DFT results

When a neutral tin vacancy in NiSn2 (space group Fm-3m) (Ni-rich case, periodic cell with 24 atoms) is calculated with PET-OMat-S (machine-learned potential), the formation enthalpy is 0.4 eV.

When a neutral magnesium vacancy in CaMg2Zn9 (space group C2/m) (36-atom supercell, referenced to the pure elements) is calculated with r²SCAN, the formation enthalpy is 1.3 eV.

We ran r2SCAN+rVV10+SOC on a neutral tellurium vacancy (site 3 of 3) in ordered Hf0.5Zr0.5S1.25Te0.75 (space group P1) (24-atom supercell, referenced to the pure elements) (remark: doubtful: it includes the strain energy of another functional's geometry) and found that its formation enthalpy is 3.1 eV.

We ran MACE-MPA-0+D3(BJ) (machine-learned potential) on neutral copper in an interstitial position in PbCdBr2I2 (space group C2/m) (36-atom supercell, referenced to the pure elements) and found that its formation enthalpy is 1.1 eV.

When a neutral tellurium vacancy in Sr4SbTe3 (space group Pm-3m) (32-atom supercell, referenced to the pure elements) is calculated with GGA-PBEsol, the formation enthalpy is 1.8 eV.

We ran PET-MAD-S 1.6 (machine-learned potential) on a neutral lanthanum-on-indium antisite defect in MgLaZn2In (space group I-4m2) (25-atom supercell, referenced to the pure elements) and found that its formation enthalpy is 1.9 eV.

When a neutral copper vacancy (next to 12 Cu, 1 La and 1 Ni) in LaNiCu11 (space group P-1) (26-atom supercell, referenced to the pure elements) is calculated with GGA-PBEsol, the formation enthalpy is 1.0 eV.

When a neutral tungsten vacancy in HfWSi (space group Pnma) (24-atom supercell, referenced to the pure elements) is calculated with r2SCAN+SOC (remark: doubtful: it includes the strain energy of another functional's geometry), the formation enthalpy is 2.3 eV.

When a neutral P-on-As antisite in Ga2Al2P3As (space group C2) (32-atom cell, from the pure elements) is calculated with PET-OMat-S (machine-learned potential), the formation enthalpy is -0.2 eV.

We ran rVV10 on a neutral tellurium-on-sulfur antisite defect (site 1 of 2) in Hf3S5Te (space group P31m) (27-atom supercell, referenced to the pure elements) and found that its formation enthalpy is 1.6 eV.

We ran PET-OMAD-S (machine-learned potential) on a neutral indium-on-lanthanum antisite defect (10-fold site) in La3In4Ge (space group I4/mcm) (32-atom supercell, referenced to the pure elements) and found that its formation enthalpy is 1.5 eV.

We ran r²SCAN on a neutral Zr vacancy (site 1 of 2) in Zr2GaN (space group R3m) (28-atom cell, from the pure elements) and found that its formation enthalpy is 3.5 eV.

We ran r²SCAN on a neutral arsenic vacancy (site 2 of 4) in In5Ga2P3As4 (space group Cm) (42-atom supercell, referenced to the pure elements) (remark: doubtful) and found that its formation enthalpy is 2.6 eV.

When a neutral selenium vacancy in Sb2SeTe2 (space group P2_1/m) (40-atom supercell, referenced to the pure elements) is calculated with r2SCAN+D3(BJ), the formation enthalpy is 1.6 eV.

We ran PET-OMat-S (machine-learned potential) on a neutral Ga vacancy (next to 2 Ga) in Ca3Ga3Si (space group P-1) (28-atom cell, from the pure elements) and found that its formation enthalpy is 1.2 eV.

When a neutral phosphorus-on-germanium antisite defect in ordered ZrCuGe0.5Si0.5P (space group P-4m2) (32-atom supercell, referenced to the pure elements) is calculated with r²SCAN (remark: doubtful), the formation enthalpy is -0.5 eV.

We ran r²SCAN on a neutral hafnium vacancy (16-fold site) in Hf4SiC2 (space group P2_1/m) (28-atom supercell, referenced to the pure elements) and found that its formation enthalpy is 4.2 eV.

We ran DFT-LDA on a neutral antimony vacancy (site 1 of 3) in ordered GaAs0.125Sb0.875 (space group P2) (32-atom supercell, referenced to the pure elements) (remark: doubtful: it includes the strain energy of another functional's geometry) and found that its formation enthalpy is 3.0 eV.

When a neutral titanium-on-vanadium antisite defect (next to 4 Ti and 4 V) in TiV2Ir (space group F-43m) (32-atom supercell, referenced to the pure elements) is calculated with MACE-MPA-0 (machine-learned potential), the formation enthalpy is 0.1 eV.

We ran MACE-MPA-0+D3(BJ) (machine-learned potential) on neutral lithium in an interstitial position in Ba2ScBiO6 (space group R-3) (30-atom supercell, referenced to the pure elements) and found that its formation enthalpy is -1.0 eV.

We ran r²SCAN on a neutral thorium vacancy in Rb2CaThSe4 (space group P2/m) (32-atom supercell, referenced to the pure elements) and found that its formation enthalpy is 11.0 eV.

When a neutral rhodium vacancy in Ti5Rh3 (space group Im-3m) (Rh-rich case, periodic cell with 32 atoms) is calculated with MACE-MPA-0 (machine-learned potential), the formation enthalpy is 3.0 eV.

When a neutral oxygen vacancy (site 1 of 4) in AsNbO4 (space group Pc) (24-atom supercell, referenced to the pure elements) is calculated with r²SCAN, the formation enthalpy is 4.2 eV.

We ran vdW-DF2 on a neutral native gallium interstitial in Y10Ga3Sb3 (space group P-62m) (32-atom supercell, referenced to the pure elements) (remark: doubtful: it includes the strain energy of another functional's geometry) and found that its formation enthalpy is 0.2 eV.